Relaxed structures from a DFT study of a Si vacancy near the interface of SiO2 on 4H-SiC(11-20)

They can include metastable forms and reference structures, such as a clean host or a free molecule. Learned potentials proposed many of the starting structures, and made any amorphous part.

A periodic cell (C160H8O114Si211, net moment 2 μB), relaxed in HSE06:
493
Lattice="10.6618 10.0772 0 -10.6618 10.0772 0 0.455 0.5969 26.1351" pbc="T T T"
C -2.555 12.191 0.54
C 8.111 12.193 0.548
C -4.243 9.52 0.624
C 6.42 9.522 0.621
Si -7.858 10.229 0.639
Si 2.804 10.229 0.633
C -7.832 12.153 0.605
C 2.832 12.153 0.595
Si 4.575 5.188 0.739
C -6.107 7.076 0.669
C 4.554 7.076 0.669
Si -4.315 7.621 0.679
Si 6.346 7.622 0.674
Si -2.541 10.287 0.73
Si 8.123 10.289 0.732
Si 4.577 15.265 0.737
Si 1.029 2.635 0.787
C 0.939 4.531 0.799
C -4.321 4.597 0.841
Si -0.734 5.352 0.809
C -0.607 7.221 0.754
C -9.58 9.514 0.763
C 1.083 9.513 0.759
Si 1.029 12.711 0.772
Si -4.328 12.803 0.786
Si 6.338 12.804 0.788
C 0.94 14.608 0.788
C -4.322 14.673 0.835
Si -0.735 15.431 0.798
C -0.607 17.299 0.75
Si 1.179 7.669 0.904
Si 1.179 17.748 0.903
Si -1.636 12.806 2.142
Si 0.132 0.171 2.237
Si -1.634 2.728 2.156
C -3.386 7.108 2.236
C 7.277 7.109 2.23
Si -1.61 7.771 2.246
C -6.983 9.616 2.209
C 3.679 9.616 2.204
C -1.642 9.657 2.24
C 9.021 9.659 2.243
Si -5.209 10.224 2.174
Si 0.131 10.247 2.231
Si 5.454 10.226 2.17
Si -6.959 12.743 2.203
Si 3.704 12.743 2.194
Si -1.609 17.85 2.242
C 0.127 2.054 2.28
C 3.689 4.55 2.256
C -1.629 4.62 2.288
Si -3.406 5.225 2.328
Si 1.917 5.16 2.305
Si -6.937 7.712 2.26
Si 3.724 7.712 2.259
C -5.196 12.112 2.272
C 0.125 12.131 2.264
C 5.469 12.113 2.272
C 3.691 14.627 2.253
C -1.628 14.697 2.276
Si 1.918 15.238 2.296
Si -3.406 15.302 2.318
C 1.989 7.03 2.385
C 1.99 17.108 2.382
C -4.301 9.617 3.736
C 6.363 9.617 3.731
C 2.801 12.134 3.745
C -2.522 12.165 3.718
C 8.144 12.165 3.737
Si 1.022 2.679 3.811
C -4.306 4.572 3.828
C 1.023 4.56 3.833
Si -0.744 5.212 3.821
Si 4.584 5.198 3.791
C -6.043 7.098 3.784
C -0.741 7.113 3.794
C 4.619 7.098 3.781
Si -4.277 7.732 3.777
Si 1.041 7.718 3.833
Si 6.386 7.733 3.77
C -9.627 9.609 3.774
C 1.033 9.607 3.769
Si -7.855 10.243 3.762
Si 2.805 10.242 3.754
Si -2.53 10.272 3.765
Si 8.134 10.273 3.77
C -7.86 12.135 3.761
Si -4.304 12.759 3.791
Si 1.021 12.755 3.794
Si 6.359 12.758 3.796
C -4.307 14.649 3.817
C 1.024 14.637 3.822
Si -0.741 15.292 3.807
Si 4.585 15.275 3.792
C -0.737 17.193 3.787
Si 1.044 17.796 3.831
C 0.15 2.058 5.349
Si -1.63 2.692 5.309
C -1.636 4.58 5.344
C 3.694 4.572 5.325
Si -3.413 5.209 5.349
Si 1.921 5.2 5.35
C -3.404 7.108 5.323
C 7.264 7.107 5.309
Si -6.955 7.724 5.315
Si -1.633 7.733 5.324
Si 3.704 7.72 5.313
C -6.966 9.613 5.303
C -1.644 9.624 5.301
C 3.692 9.609 5.296
C 9.023 9.627 5.306
Si -10.517 10.245 5.319
Si -5.193 10.246 5.295
Si 0.136 10.243 5.309
Si 5.468 10.241 5.289
C -5.19 12.137 5.327
C 0.135 12.134 5.32
C 5.47 12.134 5.324
Si -6.963 12.76 5.312
Si -1.634 12.773 5.278
Si 3.69 12.756 5.298
C 3.695 14.648 5.324
C -1.634 14.66 5.325
Si -3.408 15.291 5.328
Si 1.922 15.278 5.341
Si -1.628 17.814 5.317
C 1.927 7.096 5.355
C 1.931 17.174 5.353
C -6.07 7.101 6.848
C 4.592 7.094 6.842
Si 6.365 7.721 6.841
C -4.31 9.634 6.847
C 6.356 9.611 6.832
Si 2.798 10.234 6.839
Si 8.133 10.247 6.844
Si -2.533 10.257 6.833
C -2.524 12.148 6.809
C 2.794 12.13 6.834
C 8.139 12.141 6.849
Si -4.285 12.781 6.849
C -4.298 14.66 6.848
Si -0.739 15.291 6.85
C -0.737 17.186 6.85
Si 1.052 2.683 6.89
C -4.303 4.572 6.874
C 1.034 4.571 6.882
Si -0.743 5.208 6.872
Si 4.589 5.201 6.855
C -0.745 7.107 6.862
Si -4.301 7.737 6.855
Si 1.032 7.723 6.875
C -9.627 9.617 6.857
C 1.017 9.611 6.852
Si -7.846 10.247 6.852
C -7.813 12.139 6.878
Si 1.016 12.759 6.859
Si 6.357 12.759 6.863
C 1.03 14.649 6.868
Si 4.585 15.281 6.86
Si 1.039 17.806 6.872
C 0.161 2.059 8.43
Si -1.628 2.684 8.397
C -1.633 4.573 8.399
C 3.699 4.567 8.392
Si -3.411 5.205 8.401
Si 1.927 5.197 8.412
C -3.413 7.102 8.387
C 1.925 7.092 8.402
C 7.256 7.091 8.375
Si -6.955 7.733 8.381
Si -1.643 7.736 8.393
Si 3.705 7.7 8.38
C -6.954 9.633 8.388
C -1.669 9.634 8.384
C 3.685 9.595 8.377
C 9.019 9.614 8.379
Si 0.115 10.244 8.386
Si 5.459 10.236 8.374
Si -5.172 10.296 8.409
C 0.109 12.136 8.395
C 5.456 12.131 8.393
Si -6.906 12.768 8.436
Si -1.662 12.78 8.351
Si 3.676 12.754 8.374
C 3.69 14.643 8.389
C -1.63 14.659 8.369
Si -3.402 15.27 8.372
Si 1.919 15.282 8.402
C 1.928 17.183 8.401
Si -1.633 17.801 8.382
Si 0.137 20.321 8.396
C -5.055 12.238 8.503
C -4.105 12.918 9.547
C -2.731 12.237 9.839
C -4.304 4.568 9.933
C 1.044 4.562 9.949
Si 4.621 5.125 9.921
Si -0.737 5.201 9.926
C 4.614 7.044 9.898
C -6.077 7.086 9.903
C -0.742 7.1 9.919
Si -4.308 7.723 9.919
Si 1.032 7.716 9.93
Si 6.367 7.711 9.903
C -9.649 9.615 9.933
C -4.343 9.614 9.928
C 0.999 9.61 9.922
C 6.343 9.603 9.909
Si -7.867 10.234 9.93
Si 2.779 10.229 9.908
Si 8.12 10.236 9.913
Si -2.605 10.295 9.895
C 2.766 12.123 9.894
C 8.121 12.132 9.924
Si 0.987 12.759 9.935
Si 6.342 12.755 9.935
C -4.269 14.45 9.864
C 1.02 14.644 9.931
Si -0.75 15.28 9.907
Si 4.58 15.27 9.924
C -0.74 17.173 9.912
Si 1.03 17.799 9.931
Si 1.066 2.676 9.983
C -7.782 12.121 9.973
C -1.63 4.57 11.45
C -3.396 7.104 11.442
C 7.262 7.056 11.416
Si -6.981 7.677 11.432
Si -1.631 7.745 11.442
Si 3.707 7.687 11.417
C -1.698 9.647 11.422
C 3.668 9.583 11.438
C 8.996 9.603 11.447
Si -5.307 10.223 11.438
Si 5.431 10.237 11.44
Si 0.084 10.255 11.448
Si 3.648 12.744 11.422
Si -1.766 12.778 11.406
C -1.643 14.65 11.434
Si -3.427 15.215 11.426
Si -1.627 17.788 11.445
C 0.119 2.066 11.518
Si -1.656 2.681 11.46
C 3.738 4.509 11.469
Si -3.41 5.202 11.461
Si 1.955 5.173 11.475
C 1.935 7.077 11.452
C -7.041 9.546 11.468
C 5.428 12.13 11.469
C 0.029 12.151 11.468
C 3.682 14.626 11.453
Si 1.912 15.268 11.469
C 1.908 17.154 11.459
Si 0.114 20.319 11.475
Si -6.829 12.677 11.56
C -6.03 7.015 12.899
C 4.634 7.03 12.897
Si -4.309 7.74 12.945
Si 6.37 7.716 12.934
C -2.716 12.131 12.926
C 2.687 12.1 12.886
Si -0.736 15.295 12.95
C 1.085 4.609 13.046
Si -0.713 5.226 12.956
Si 4.587 5.158 13.009
C -0.721 7.113 12.981
Si 1.064 7.733 12.992
C -4.412 9.647 12.985
C 0.972 9.61 12.976
C 6.293 9.611 12.968
Si -7.918 10.2 13.008
Si -2.637 10.236 12.952
Si 2.74 10.219 12.964
Si 8.071 10.214 12.975
C -7.916 12.075 12.958
C 8.074 12.113 12.985
Si 0.958 12.788 13.024
Si 6.317 12.752 13.022
C 6.366 14.635 13.006
C -4.302 14.665 13.012
C 1.054 14.681 13.034
Si 4.583 15.218 12.997
C -0.727 17.175 12.99
Si 1.055 17.801 13.007
C 0.978 19.677 13.013
Si 1.024 2.707 13.065
Si -4.487 12.805 13.09
Si -1.694 2.726 14.43
Si -6.818 7.66 14.4
Si 3.84 7.684 14.387
C -1.718 9.557 14.424
Si 3.535 12.658 14.408
Si -1.775 12.803 14.383
C -1.656 14.677 14.447
C -1.635 4.609 14.46
Si -3.392 5.293 14.479
C -3.423 7.154 14.488
C 2.058 7.208 14.521
C 7.244 7.162 14.492
Si -1.665 7.7 14.499
C -6.964 9.499 14.499
C 3.688 9.524 14.466
C 8.969 9.548 14.458
Si -0.007 10.207 14.466
Si 10.677 10.206 14.508
C -0.019 12.102 14.532
C 5.329 12.109 14.537
Si -7.134 12.663 14.497
Si -3.394 15.383 14.48
C 2.057 17.265 14.529
Si -1.657 17.768 14.512
C 0.051 2.03 14.589
C 3.711 4.495 14.6
Si 1.982 5.327 14.594
Si -5.245 10.219 14.602
Si 5.422 10.213 14.551
C 3.702 14.557 14.574
Si 1.968 15.384 14.584
C -5.352 12.117 14.665
H -2.2 9.931 15.335
H 8.47 9.921 15.359
H 2.847 12.145 15.609
O -5.916 7.244 15.734
O 4.742 7.275 15.722
H -7.862 12.201 15.694
O -4.249 4.989 15.836
O 0.943 5.066 15.815
O -0.983 6.928 15.824
O -4.477 9.448 15.834
O -7.628 9.457 15.802
O 0.526 9.464 15.819
O 3.029 9.488 15.772
O 6.177 9.473 15.811
O 5.448 12.749 15.837
O -4.247 15.068 15.834
O 0.934 15.113 15.808
O -0.979 16.979 15.828
Si -0.663 5.321 15.894
Si 1.757 8.417 15.938
O -2.283 12.409 15.911
O 0.251 12.504 15.917
Si -0.672 15.37 15.883
O 0.538 19.525 15.856
O 0.318 2.435 15.975
Si -4.383 7.804 15.969
Si 6.277 7.83 15.958
O 8.443 12.422 15.953
O -5.251 12.764 15.962
Si 4.971 14.337 15.969
Si -5.696 14.368 16.011
Si 1.759 18.467 15.957
Si -0.99 2.819 16.928
Si -1.049 12.872 16.886
O -1.078 4.437 17.198
O -1.11 14.486 17.178
O 1.64 7.638 17.337
O 4.353 4.664 17.444
O -3.736 7.479 17.425
O 6.922 7.505 17.415
O 4.352 14.651 17.413
O 1.637 17.681 17.351
O -0.981 2.095 18.335
O -1.034 12.139 18.291
Si 1.709 7.808 18.939
Si -3.514 8.113 18.913
Si 7.145 8.124 18.909
Si 1.701 17.889 18.947
O -2.076 8.869 18.977
O 8.584 8.875 18.977
Si -6.126 14.383 18.999
Si 4.537 14.366 18.982
O -4.825 9.036 19.147
O 5.837 9.048 19.147
O -7.392 8.082 19.222
O 3.28 8.063 19.216
O 0.602 8.921 19.344
O -6.697 12.923 19.286
O 3.992 12.909 19.321
O 0.596 19.009 19.338
O -4.565 14.41 19.381
O 6.097 14.424 19.371
O -6.919 10.467 19.632
O 3.725 10.452 19.624
O 1.386 6.487 19.827
O 3.716 15.43 19.849
O 1.376 16.577 19.845
Si -1.354 2.135 19.901
O 3.734 5.348 19.907
Si -6.27 9.038 19.861
Si 4.39 9.032 19.858
Si -1.357 12.206 19.869
Si -0.849 9.221 19.995
Si -0.852 19.3 19.998
O -3.47 7.076 20.142
O 7.181 7.08 20.133
O -2.898 12.559 20.137
O 7.76 12.563 20.13
O 1.712 1.996 20.277
Si -7.358 11.846 20.258
Si 3.305 11.828 20.269
O 1.715 12.063 20.268
O -0.99 10.758 20.427
O 9.658 10.755 20.446
Si 6.863 13.79 20.647
O -0.495 3.21 20.739
O -0.484 13.294 20.678
Si -3.788 13.788 20.656
Si 2.447 5.725 20.796
Si 2.454 15.798 20.779
Si 0.987 2.993 21.32
O -2.937 4.875 21.341
Si 0.984 13.07 21.294
O -2.928 14.963 21.334
O 1.731 4.421 21.401
O -0.942 8.444 21.399
O -6.088 8.658 21.418
O 4.573 8.658 21.417
O 1.745 14.488 21.379
O -0.939 18.512 21.396
Si -3.49 6.364 21.591
Si -3.496 16.447 21.584
O 5.807 13.317 21.75
O -6.929 11.892 21.811
O 3.726 11.855 21.824
O -4.828 13.322 21.776
O 3.001 6.629 22.025
O 3.02 16.687 22.012
O -5.005 6.383 22.168
O 5.649 6.382 22.161
Si -6.262 7.377 22.388
Si 4.394 7.379 22.389
O -2.548 7.019 22.726
Si -5.65 12.298 22.687
Si 5.009 12.291 22.682
O -2.56 17.106 22.722
O 1.014 2.326 22.804
Si -1.674 8.369 22.828
O 0.995 12.413 22.782
Si -1.673 18.448 22.826
O -4.758 11.012 23.018
O 5.916 11.018 23.014
O -2.673 9.586 23.158
O 7.999 9.595 23.155
O -6.272 7.893 23.915
O 4.395 7.892 23.916
O -0.531 8.286 23.978
Si -3.466 10.747 23.951
Si 7.204 10.751 23.951
O -2.577 12.104 23.961
O 8.092 12.108 23.966
O 4.545 12.993 24.048
O -0.531 18.364 23.977
O -0.613 3.778 24.084
O -6.122 12.989 24.055
O -0.619 13.855 24.079
Si 0.866 3.141 24.188
Si 0.862 13.22 24.172
O 2.231 4.024 24.372
O 2.232 14.098 24.357
O -3.06 4.56 24.47
O -3.064 14.635 24.464
Si -2.006 3.307 24.783
Si -2.012 13.381 24.776
Si 3.645 3.666 25.147
Si 3.646 13.744 25.137
Si -6.7 8.347 25.392
Si 3.961 8.345 25.392
Si -0.356 8.976 25.422
O -4.175 10.474 25.41
O 6.49 10.476 25.407
Si -0.355 19.056 25.42
Si -2.886 5.789 25.538
O -3.207 7.408 25.49
O 7.45 7.408 25.485
O -6.787 9.983 25.503
O 3.875 9.982 25.499
O -1.509 10.108 25.548
O 9.154 10.111 25.549
Si -2.889 15.866 25.531
O 4.323 5.091 25.558
O 0.97 9.949 25.553
O 0.775 12.528 25.638
O 4.324 15.168 25.555
O 0.97 20.03 25.555
O 0.772 2.453 25.655
O -1.279 5.644 25.712
O 2.476 7.74 25.722
O -1.282 15.725 25.702
O 2.475 17.82 25.722
H -4.646 12.964 25.757
H 6.022 12.966 25.757
H 1.918 5.526 26.063
H 1.92 15.605 26.053

A periodic cell (C160H8O114Si211, charge -1, net moment 3 μB), relaxed in HSE06:
493
Lattice="10.6618 10.0772 0 -10.6618 10.0772 0 0.455 0.5969 26.1351" pbc="T T T"
C -2.556 12.19 0.538
C 8.105 12.19 0.541
C -4.245 9.518 0.62
C 6.416 9.519 0.62
Si -7.861 10.227 0.636
Si 2.801 10.227 0.634
C -7.836 12.151 0.595
C 2.828 12.151 0.594
Si 4.573 5.186 0.738
C -6.111 7.074 0.667
C 4.551 7.074 0.667
Si -4.318 7.619 0.676
Si 6.344 7.619 0.675
Si -2.544 10.285 0.73
Si 8.118 10.285 0.732
Si 4.573 15.263 0.738
Si 1.024 2.634 0.781
C 0.935 4.529 0.793
C -4.325 4.594 0.837
Si -0.739 5.35 0.806
C -0.611 7.219 0.751
C -9.583 9.512 0.76
C 1.079 9.511 0.759
Si 1.025 12.711 0.779
Si -4.33 12.802 0.779
Si 6.331 12.802 0.785
C 0.936 14.607 0.791
C -4.324 14.672 0.834
Si -0.738 15.428 0.804
C -0.611 17.297 0.751
Si 1.175 7.668 0.904
Si 1.175 17.746 0.904
Si -1.64 12.804 2.148
Si 0.128 0.169 2.235
Si -1.641 2.726 2.151
C -3.389 7.105 2.231
C 7.273 7.106 2.229
Si -1.614 7.769 2.245
C -6.987 9.614 2.203
C 3.675 9.613 2.202
C -1.646 9.656 2.238
C 9.016 9.656 2.24
Si -5.212 10.223 2.17
Si 0.128 10.245 2.233
Si 5.449 10.222 2.169
Si -6.963 12.741 2.196
Si 3.698 12.742 2.195
Si -1.614 17.846 2.245
C 0.12 2.052 2.269
C 3.686 4.548 2.252
C -1.634 4.617 2.283
Si -3.41 5.222 2.325
Si 1.913 5.158 2.303
Si -6.941 7.711 2.26
Si 3.72 7.709 2.26
C -5.2 12.11 2.258
C 0.121 12.13 2.266
C 5.461 12.11 2.266
C 3.685 14.626 2.251
C -1.633 14.696 2.28
Si 1.913 15.236 2.3
Si -3.41 15.3 2.323
C 1.986 7.028 2.382
C 1.986 17.107 2.382
C -4.304 9.614 3.729
C 6.357 9.614 3.728
C -7.868 12.134 3.745
C 2.794 12.133 3.743
C -2.526 12.163 3.721
C 8.132 12.162 3.725
Si 1.014 2.676 3.803
C -4.313 4.568 3.821
C 1.018 4.558 3.827
Si -0.749 5.21 3.818
Si 4.58 5.195 3.793
C -6.047 7.097 3.78
C -0.744 7.111 3.789
C 4.614 7.096 3.78
Si -4.28 7.731 3.774
Si 1.038 7.716 3.833
Si 6.381 7.729 3.773
C -9.633 9.607 3.77
C 1.029 9.606 3.768
Si -7.859 10.243 3.759
Si 2.801 10.241 3.755
Si -2.534 10.271 3.767
Si 8.127 10.27 3.768
Si -4.309 12.757 3.784
Si 1.014 12.754 3.8
Si 6.351 12.756 3.79
C -4.311 14.648 3.818
C 1.018 14.636 3.824
Si -0.749 15.288 3.816
Si 4.579 15.275 3.791
C -0.743 17.19 3.788
Si 1.038 17.795 3.833
Si 0.133 0.166 5.315
C 0.123 2.056 5.327
Si -1.647 2.69 5.297
C -1.644 4.576 5.336
C 3.689 4.571 5.323
Si -3.418 5.205 5.343
Si 1.916 5.199 5.348
C -3.406 7.098 5.312
C 7.257 7.103 5.31
Si -6.959 7.724 5.315
Si -1.637 7.732 5.322
Si 3.702 7.72 5.315
C -6.971 9.612 5.297
C -1.647 9.622 5.301
C 3.689 9.61 5.293
C 9.014 9.623 5.303
Si -5.194 10.246 5.294
Si 0.132 10.243 5.313
Si 5.463 10.242 5.288
C -5.193 12.137 5.303
C 0.13 12.133 5.324
C 5.463 12.134 5.316
Si -6.973 12.756 5.303
Si -1.644 12.767 5.295
Si 3.686 12.758 5.295
C 3.689 14.648 5.32
C -1.641 14.656 5.333
Si -3.418 15.283 5.343
Si 1.916 15.279 5.345
Si -1.636 17.809 5.322
C 1.925 7.096 5.352
C 1.926 17.174 5.351
C -6.075 7.096 6.843
C 4.588 7.098 6.844
Si -4.3 7.724 6.845
Si 6.362 7.725 6.846
C -4.306 9.603 6.829
C 1.02 9.614 6.849
C 6.35 9.615 6.829
Si -7.86 10.247 6.845
Si -2.536 10.248 6.845
Si 2.796 10.243 6.837
Si 8.126 10.247 6.843
C -7.881 12.139 6.832
C -2.531 12.141 6.828
C 2.799 12.137 6.829
C 8.124 12.141 6.837
Si 1.014 2.684 6.865
C -4.309 4.572 6.868
C 1.02 4.573 6.874
Si -0.751 5.207 6.865
Si 4.583 5.2 6.863
C -0.747 7.101 6.853
Si 1.028 7.726 6.873
C -9.64 9.614 6.851
Si -4.304 12.767 6.863
Si 1.021 12.761 6.861
Si 6.348 12.76 6.858
C 1.025 14.65 6.87
C -4.305 14.654 6.863
Si -0.75 15.285 6.865
Si 4.579 15.28 6.858
C -0.743 17.182 6.852
Si 1.031 17.803 6.873
C -5.284 12.081 8.246
C 0.123 2.064 8.405
Si -1.65 2.687 8.385
C -1.642 4.575 8.392
C 3.685 4.574 8.39
Si -3.416 5.206 8.398
Si 1.917 5.205 8.406
C -3.411 7.098 8.38
C 1.917 7.102 8.399
C 7.258 7.108 8.369
Si -6.968 7.721 8.377
Si -1.638 7.728 8.386
Si 3.694 7.722 8.378
C -6.98 9.6 8.377
C -1.65 9.608 8.374
C 3.682 9.613 8.373
C 9.015 9.618 8.378
Si -5.201 10.249 8.378
Si 5.459 10.24 8.377
Si 0.121 10.252 8.389
C 0.134 12.144 8.392
C 5.457 12.136 8.392
Si -6.977 12.765 8.385
Si -1.658 12.771 8.381
Si 3.679 12.758 8.374
C 3.689 14.647 8.389
C -1.636 14.657 8.386
Si -3.415 15.272 8.4
Si 1.913 15.28 8.406
C 1.919 17.174 8.399
Si -1.637 17.805 8.385
Si 0.129 20.325 8.391
Si 1.013 2.687 9.95
C -4.304 4.571 9.932
C 1.026 4.575 9.942
Si -0.745 5.208 9.921
Si 4.59 5.185 9.926
C -6.069 7.091 9.897
C -0.74 7.101 9.918
C 4.582 7.1 9.897
Si -4.297 7.73 9.912
Si 1.029 7.731 9.93
Si 6.366 7.707 9.912
C -9.649 9.62 9.928
C -4.317 9.62 9.915
C 1.008 9.623 9.928
C 6.345 9.61 9.913
Si -7.867 10.24 9.915
Si 2.786 10.241 9.913
Si 8.119 10.243 9.914
Si -2.546 10.257 9.913
C -7.881 12.132 9.903
C -2.388 12.09 9.916
C 2.783 12.133 9.9
C 8.116 12.139 9.92
Si 1.004 12.762 9.949
Si 6.341 12.76 9.935
C 1.026 14.651 9.942
C -4.299 14.803 9.933
Si -0.751 15.282 9.921
Si 4.584 15.278 9.924
C -0.739 17.18 9.918
Si 1.03 17.805 9.93
C -3.382 7.1 11.437
C 7.287 7.11 11.448
Si -6.959 7.711 11.422
Si 3.703 7.711 11.422
C -6.986 9.593 11.447
C 9.008 9.623 11.447
Si 5.44 10.247 11.446
Si -6.993 12.763 11.426
Si 3.665 12.754 11.429
C 0.105 2.08 11.508
Si -1.662 2.689 11.457
C -1.63 4.577 11.451
C 3.689 4.565 11.459
Si -3.406 5.206 11.46
Si 1.93 5.21 11.475
C 1.926 7.105 11.457
Si -1.613 7.735 11.455
C -1.659 9.613 11.451
C 3.675 9.603 11.45
Si -5.217 10.258 11.45
Si 0.11 10.263 11.469
C 5.441 12.141 11.475
C 0.112 12.161 11.52
Si -1.678 12.773 11.459
C 3.694 14.636 11.457
C -1.625 14.659 11.457
Si -3.406 15.27 11.461
Si 1.927 15.284 11.473
C 1.929 17.177 11.456
Si -1.612 17.812 11.456
Si 0.12 20.336 11.468
C -5.31 12.083 11.648
C -6.011 7.033 12.892
C 4.651 7.036 12.892
Si -4.276 7.739 12.947
Si 6.385 7.739 12.947
C -7.944 12.115 12.912
C 2.735 12.111 12.909
C -4.285 4.568 13.014
C 1.076 4.623 13.046
Si -0.713 5.231 12.962
Si 4.6 5.155 12.996
C -0.708 7.111 12.997
Si 1.072 7.745 13.005
C -4.352 9.618 12.983
C 0.996 9.621 13.003
C 6.302 9.631 12.981
Si -7.893 10.237 12.976
Si -2.581 10.226 12.977
Si 2.762 10.232 12.982
Si 8.081 10.226 12.976
C -2.578 12.123 12.999
C 8.079 12.123 12.988
Si -4.33 12.769 13.043
Si 6.326 12.762 13.029
C -4.282 14.651 13.021
C 1.082 14.7 13.048
Si 4.596 15.235 12.998
Si -0.713 15.309 12.963
C -0.704 17.192 12.998
Si 1.075 17.823 13.004
C 1 19.698 13.001
Si 1.009 2.725 13.06
Si 1.016 12.801 13.06
Si -1.692 2.732 14.434
Si -6.8 7.689 14.385
Si 3.86 7.683 14.386
Si -7.093 12.672 14.425
Si 3.568 12.673 14.426
Si -1.684 12.809 14.436
C -1.629 4.611 14.469
Si -3.379 5.302 14.489
C -3.4 7.159 14.496
C 2.076 7.209 14.526
C 7.261 7.164 14.499
Si -1.641 7.703 14.516
C -6.944 9.53 14.474
C 3.713 9.525 14.478
C -1.674 9.558 14.46
C 8.986 9.559 14.456
Si 0.033 10.22 14.502
Si 10.695 10.219 14.497
C -1.625 14.691 14.474
Si -3.38 15.38 14.49
C 2.08 17.289 14.525
Si -1.641 17.78 14.516
C 0.049 2.04 14.587
C 3.724 4.5 14.584
Si 1.993 5.327 14.588
Si -5.213 10.23 14.564
Si 5.442 10.224 14.565
C -5.303 12.13 14.589
C 0.063 12.119 14.592
C 5.354 12.121 14.558
C 3.724 14.576 14.582
Si 1.993 15.409 14.588
H -2.168 9.934 15.362
H 8.492 9.936 15.358
H -7.795 12.174 15.625
H 2.878 12.164 15.627
O -5.903 7.272 15.724
O 4.758 7.275 15.726
O 0.96 5.064 15.816
O -0.963 6.925 15.841
O -7.604 9.488 15.781
O -4.464 9.471 15.823
O 3.056 9.484 15.785
O 6.197 9.474 15.822
O 0.963 15.146 15.818
O -0.962 17.006 15.843
O 0.559 19.546 15.85
O -4.233 5.01 15.851
Si -0.646 5.318 15.898
Si 1.784 8.414 15.947
O 0.56 9.468 15.854
O -5.204 12.766 15.895
O 5.474 12.771 15.854
O -4.234 15.084 15.852
Si -0.644 15.399 15.9
Si 1.787 18.496 15.944
O 0.326 2.438 15.975
Si -4.369 7.829 15.959
Si 6.292 7.829 15.96
O -2.199 12.425 15.965
O 8.447 12.426 15.959
O 0.342 12.517 15.979
Si -5.677 14.357 15.985
Si 4.988 14.357 15.976
Si -0.981 2.819 16.927
Si -0.967 12.899 16.931
O -1.06 4.436 17.205
O -1.05 14.516 17.209
O 1.666 7.63 17.346
O 1.669 17.713 17.344
O 4.358 4.618 17.424
O -3.734 7.505 17.424
O 6.927 7.509 17.426
O 4.362 14.673 17.419
O -0.98 2.091 18.335
O -0.962 12.171 18.338
Si 1.717 7.806 18.944
Si -3.51 8.127 18.912
Si 7.15 8.131 18.914
Si 1.718 17.885 18.942
O -2.069 8.879 18.985
O 8.591 8.882 18.986
Si -6.118 14.366 18.982
Si 4.547 14.359 18.981
O -7.373 8.056 19.24
O 3.289 8.051 19.238
O -4.817 9.054 19.159
O 5.843 9.058 19.16
O 0.611 8.921 19.349
O -6.668 12.902 19.293
O 4.002 12.895 19.298
O 0.61 18.998 19.348
O -4.559 14.412 19.373
O 6.106 14.41 19.372
O -6.946 10.449 19.628
O 3.708 10.444 19.627
O 1.387 6.484 19.829
O 1.388 16.561 19.824
Si -1.345 2.133 19.901
O 3.729 5.33 19.883
Si -6.265 9.035 19.867
Si 4.394 9.033 19.867
Si -1.34 12.211 19.901
O 3.728 15.404 19.872
Si -0.84 9.222 20.002
Si -0.84 19.299 20.002
O -3.472 7.081 20.135
O 7.188 7.086 20.138
O -2.888 12.56 20.136
O 7.769 12.555 20.145
O 1.718 2.005 20.27
Si -7.355 11.836 20.256
Si 3.307 11.831 20.259
O 1.719 12.084 20.269
O -0.985 10.755 20.448
O 9.68 10.756 20.449
Si -3.787 13.787 20.649
O -0.489 3.215 20.733
O -0.489 13.292 20.739
Si 6.873 13.786 20.652
Si 2.456 5.72 20.785
Si 2.458 15.797 20.779
Si 0.992 2.996 21.317
O -2.932 4.881 21.336
Si 0.994 13.075 21.317
O -2.93 14.961 21.332
O 1.74 4.421 21.402
O -0.934 8.436 21.401
O -6.078 8.667 21.427
O 4.58 8.665 21.427
O 1.743 14.499 21.399
O -0.934 18.513 21.401
Si -3.491 6.367 21.584
Si -3.492 16.446 21.584
O -6.926 11.872 21.809
O 3.735 11.863 21.811
O -4.834 13.319 21.762
O 5.819 13.321 21.76
O 3.014 6.623 22.012
O 3.018 16.701 22.005
O -5.007 6.383 22.16
O 5.654 6.382 22.161
Si -6.261 7.381 22.388
Si 4.4 7.38 22.39
O -2.554 7.023 22.721
Si -5.649 12.295 22.682
Si 5.011 12.293 22.682
O -2.555 17.102 22.722
O 1.014 2.326 22.798
Si -1.672 8.369 22.827
O 1.02 12.404 22.797
Si -1.672 18.446 22.827
O -4.751 11.015 23.015
O 5.914 11.017 23.014
O -2.668 9.59 23.151
O 7.996 9.592 23.152
O -6.272 7.887 23.917
O 4.392 7.888 23.918
Si -3.46 10.748 23.95
O -0.533 8.284 23.979
Si 7.203 10.749 23.951
O -2.572 12.105 23.958
O 8.091 12.106 23.961
O -6.126 12.993 24.044
O 4.535 12.99 24.044
O -0.532 18.362 23.979
O -0.617 3.775 24.076
O -0.615 13.851 24.075
Si 0.863 3.142 24.182
Si 0.865 13.219 24.182
O 2.228 4.025 24.364
O 2.229 14.104 24.365
O -3.062 4.558 24.465
O -3.06 14.636 24.462
Si -2.009 3.305 24.78
Si -2.009 13.382 24.777
Si 3.643 3.665 25.142
Si 3.644 13.743 25.142
Si -6.704 8.344 25.393
Si 3.958 8.344 25.394
Si -0.36 8.975 25.423
O -4.175 10.473 25.404
O 6.487 10.475 25.404
Si -0.36 19.053 25.423
Si -2.89 5.787 25.536
O -3.213 7.405 25.485
O 7.45 7.407 25.484
O -6.791 9.981 25.498
O 3.872 9.981 25.497
O -1.514 10.107 25.544
O 9.148 10.107 25.546
Si -2.889 15.865 25.533
O 0.769 2.452 25.646
O 4.322 5.089 25.554
O 0.965 9.95 25.552
O 0.772 12.528 25.645
O 4.325 15.166 25.552
O 0.964 20.028 25.553
O -1.283 5.641 25.707
O 2.471 7.741 25.72
H -4.641 12.971 25.741
O -1.281 15.721 25.704
O 2.471 17.819 25.72
H 6.018 12.968 25.75
H 1.915 5.526 26.059
H 1.915 15.603 26.056
